Calculated properties

bcc V, +2% biaxial strain parallel to (111), zero out-of-plane strain by DFT (r2SCAN) => mean NN distance 2.584 angstrom, shortest V–X distance (X in the first shell) 2.584 angstrom, longest V bond length in the first coordination shell 2.630 angstrom
rhombohedral GdKSe₂ (R3̄m), cell parameters taken from GdTlSe₂ by MACE-MPA-0 (machine-learned potential) => Voigt–Reuss–Hill shear modulus 21.32 GPa, isotropic Young's modulus in the Voigt–Reuss–Hill (VRH) scheme 52.62 GPa, second-order elastic constant C11 73.27 GPa, second-order elastic constant C12 17.76 GPa, second-order elastic constant C13 17.16 GPa, second-order elastic constant C33 50.76 GPa
orthorhombic TiTaCu₅Pt (Pmm2) by MS-PBEl => average DOS within approximately ±0.2 eV of the Fermi level 0.675 states/eV per atom
ZnCu2SiTe3S (Pc) by DFT (r2SCAN) => average distance from the Zn site to its 4 nearest neighbors 2.602 angstrom